Formula & Space group & Case & Theory & Remark & Result \\
\hline
Sr$_3$SSe$_2$ & Immm, no. 71 & - & r2SCAN meta-GGA & - & heat of formation -2.41 eV/atom \\
CdI$_3$ & C2, no. 5 & - & DFT (PBEsol) & - & heat of formation -0.65 eV/atom \\
ordered BaS$_{0.25}$Se$_{0.75}$ & Pmmm, no. 47 & - & r2SCAN meta-GGA & - & frequency of the lowest Γ-point optical mode (negative values denote imaginary frequencies) 56.09 cm⁻¹; mean κ$_{lat}$ (T = 300 K) 4.866 W m-1 K-1; average lattice thermal conductivity of the isotopically pure crystal at 300 K 4.916 W m-1 K-1 \\
SrBi2ZrO6 & R3 & at 4 GPa & mBEEF & - & average volume per atom 15.3 A^3/atom \\
Fe$_4$Pt$_5$ & I4/mmm, no. 139 & - & HSE06 hybrid DFT & - & DOS within ~0.2 eV of E$_F$ 0.222 states/eV per atom; spin polarization near the Fermi level -22.41 %; maximum spin magnetic moment on a single atom 3.597 μ_B \\
alpha-Bi$_2$SeO$_5$ & Aem2, no. 39 & uniaxial strain ε = +1.6% along [001] & HSE06+D3(BJ) & - & computed direct band gap 4.145 eV \\
GdNiAs & P6$_3$/mmc, no. 194 & - & r2SCAN meta-GGA & without LO-TO splitting & ω$_{max}$(Γ) 267 cm⁻¹ \\
Sn$_2$BiSbSe$_5$ & Cm, no. 8 & - & DFT (PBEsol) & - & frequency of the lowest Γ-point optical mode (negative values denote imaginary frequencies) 29.36 cm⁻¹ \\
TlAsSe2 & R3m & on the lattice of TlAsTe2 & r2SCAN meta-GGA & - & computed direct band gap 1.125 eV \\
MgLaCuGa$_2$ & I$\bar{4}$m2, no. 119 & - & DFT (PBEsol) & - & frequency of the lowest Γ-point optical mode (negative values denote imaginary frequencies) 83.72 cm⁻¹; phonon resistivity ρ$_{ph}$ perpendicular to c at T = 300 K 22.65 μΩ·cm; phonon-limited resistivity along the c axis at 300 K 18.66 μΩ·cm; λ 0.410; electronic MFP λ$_e$ (T = 300 K) 7.619 nm \\
ScGa$_2$Al$_2$N$_5$ & R3m, no. 160 & under biaxial strain of -1% in the (0001) plane & HSE06 hybrid DFT & - & computed band gap 3.86 eV \\
NbCuNi$_6$ & Cmmm, no. 65 & pressurized to 4 GPa & DFT (PBEsol) & without LO-TO splitting & ω$_{max}$(Γ) 291 cm⁻¹ \\